First-principles data

Within HSE06 with spin–orbit coupling, electron carriers in Ba<sub>3</sub>CdTa<sub>2</sub>O<sub>9</sub> (barium cadmium tantalate) (space group P-3m1) is found to have a highest power factor over relaxation time (with a coefficient of at least 100 microvolt per K, 300 K) of 5.3 ×10¹⁰ W/(m K² s).
Electron carriers in monoclinic lithium zirconate (space group C2/c) was studied in r²SCAN with spin–orbit coupling, where its highest power factor over relaxation time (with a coefficient of at least 100 microvolt per K, 300 K) equals 5.0 ×10¹⁰ W/(m K² s).
Within r²SCAN with spin–orbit coupling, holes in HfPtSi (space group Pnma) (remark: The undoped crystal's own electrons and holes change the coefficient by 10 μV/K or more up to 10²⁰ per cm³ at 300 K, up to 10²¹ at 600 K and up to 10²¹ at 900 K, and the second set's often at heavier doping and lower temperature too. Those values, of which some even have their sign reversed, hang on the overlap, and on giving electrons and holes the same relaxation time. HSE06 gives these bands no gap) is found to have a highest power factor over relaxation time (300 K) of 13 ×10¹⁰ W/(m K² s), a highest power factor over relaxation time (600 K) of 16 ×10¹⁰ W/(m K² s) and a highest power factor over relaxation time (900 K) of 12 ×10¹⁰ W/(m K² s).
Electrons in Ag3Cu3P2S8 (space group P1) was studied in r²SCAN with spin–orbit coupling, where its highest power factor over relaxation time (with a coefficient of at least 100 microvolt per K, 300 K) equals 1.9 ×10¹⁰ W/(m K² s) and its highest power factor over relaxation time (with a coefficient of at least 100 microvolt per K, 600 K) equals 8.1 ×10¹⁰ W/(m K² s).
P-type transport in CuAu-I ordered InGaAs<sub>2</sub> was studied in r²SCAN with spin–orbit coupling (remark: The undoped crystal's own electrons and holes change the coefficient by 10 μV/K or more up to 10¹⁸ per cm³ at 600 K and up to 10¹⁹ at 900 K, and the second set's often at heavier doping and lower temperature too. Those values, of which some even have their sign reversed, hang on the gap, and on giving electrons and holes the same relaxation time. r2SCAN usually makes a gap too narrow. HSE06 gives these bands a gap of 0.59 eV), where its highest power factor over relaxation time (with a coefficient of at least 100 microvolt per K, 300 K) equals 5.9 ×10¹⁰ W/(m K² s) and its highest power factor over relaxation time (with a coefficient of at least 100 microvolt per K, 600 K) equals 25 ×10¹⁰ W/(m K² s).
Within HSE06 with spin–orbit coupling, electrons in MgZnS2 (space group R3m) is found to have a highest power factor over relaxation time (300 K) of 2.0 ×10¹⁰ W/(m K² s), a highest power factor over relaxation time (600 K) of 5.4 ×10¹⁰ W/(m K² s) and a highest power factor over relaxation time (900 K) of 9.6 ×10¹⁰ W/(m K² s).
Electron carriers in Cd(N<sub>2</sub>H<sub>5</sub>)<sub>2</sub>(SO<sub>4</sub>)<sub>2</sub> (cadmium hydrazinium sulfate) (space group P-1) was studied in HSE06 with spin–orbit coupling, where its highest power factor over relaxation time (300 K) equals 4.1 ×10¹⁰ W/(m K² s), its highest power factor over relaxation time (600 K) equals 11 ×10¹⁰ W/(m K² s) and its highest power factor over relaxation time (900 K) equals 19 ×10¹⁰ W/(m K² s).
P-type transport in Al<sub>2</sub>SiO (space group I-42d) was studied in HSE06 with spin–orbit coupling, where its highest power factor over relaxation time (with a coefficient of at least 100 microvolt per K, 900 K) equals 41 ×10¹⁰ W/(m K² s).
Within r²SCAN with spin–orbit coupling, electron carriers in Sr<sub>2</sub>AuAs (space group Fm-3m) (remark: The undoped crystal's own electrons and holes change the coefficient by 10 μV/K or more up to 10¹⁸ per cm³ at 600 K and up to 10¹⁹ at 900 K, and the second set's often at heavier doping and lower temperature too. Those values hang on the gap, and on giving electrons and holes the same relaxation time. r2SCAN usually makes a gap too narrow. HSE06 gives these bands a gap of 0.72 eV) is found to have a highest power factor over relaxation time (300 K) of 33 ×10¹⁰ W/(m K² s), a highest power factor over relaxation time (600 K) of 96 ×10¹⁰ W/(m K² s) and a highest power factor over relaxation time (900 K) of 150 ×10¹⁰ W/(m K² s).
Within HSE06 with spin–orbit coupling, electron carriers in SrCaMgAs<sub>2</sub> (space group Cmc2<sub>1</sub>) is found to have a highest power factor over relaxation time (300 K) of 3.6 ×10¹⁰ W/(m K² s), a highest power factor over relaxation time (600 K) of 12 ×10¹⁰ W/(m K² s) and a highest power factor over relaxation time (900 K) of 23 ×10¹⁰ W/(m K² s).
Within r²SCAN with spin–orbit coupling, electron carriers in Sr<sub>2</sub>Bi<sub>2</sub>O<sub>2</sub>S<sub>3</sub> (space group C2/m) is found to have a highest power factor over relaxation time (300 K) of 13 ×10¹⁰ W/(m K² s), a highest power factor over relaxation time (600 K) of 26 ×10¹⁰ W/(m K² s) and a highest power factor over relaxation time (900 K) of 36 ×10¹⁰ W/(m K² s).
Within HSE06 with spin–orbit coupling, p-type transport in SrSnS<sub>2</sub> (space group Cm) is found to have a highest power factor over relaxation time (300 K) of 6.6 ×10¹⁰ W/(m K² s), a highest power factor over relaxation time (600 K) of 23 ×10¹⁰ W/(m K² s) and a highest power factor over relaxation time (900 K) of 43 ×10¹⁰ W/(m K² s).
P-type transport in AgCuHgSiSe<sub>4</sub> (space group I-4) was studied in HSE06 with spin–orbit coupling, where its highest power factor over relaxation time (with a coefficient of at least 100 microvolt per K, 300 K) equals 13 ×10¹⁰ W/(m K² s).
P-type transport in Cu<sub>2</sub>HgSiSe<sub>3</sub>S (space group Cm) was studied in r²SCAN with spin–orbit coupling (remark: The undoped crystal's own electrons and holes change the coefficient by 10 μV/K or more up to 10¹⁹ per cm³ at 600 K and up to 10²⁰ at 900 K, and the second set's often at heavier doping and lower temperature too. Those values, of which some even have their sign reversed, hang on the gap, and on giving electrons and holes the same relaxation time. r2SCAN usually makes a gap too narrow. HSE06 gives these bands a gap of 1.05 eV), where its highest power factor over relaxation time (with a coefficient of at least 100 microvolt per K, 300 K) equals 16 ×10¹⁰ W/(m K² s).
Within HSE06 with spin–orbit coupling, p-type transport in CaAgScF<sub>6</sub> (space group P4<sub>2</sub>nm) (remark: The holes are so heavy that they may hop rather than move in bands, which the calculation assumes) is found to have a highest power factor over relaxation time (300 K) of 19 ×10¹⁰ W/(m K² s), a highest power factor over relaxation time (600 K) of 16 ×10¹⁰ W/(m K² s) and a highest power factor over relaxation time (900 K) of 12 ×10¹⁰ W/(m K² s).
Within HSE06 with spin–orbit coupling, holes in CaCuAsO4 (space group Imma) is found to have a highest power factor over relaxation time (300 K) of 7.5 ×10¹⁰ W/(m K² s), a highest power factor over relaxation time (600 K) of 20 ×10¹⁰ W/(m K² s) and a highest power factor over relaxation time (900 K) of 28 ×10¹⁰ W/(m K² s).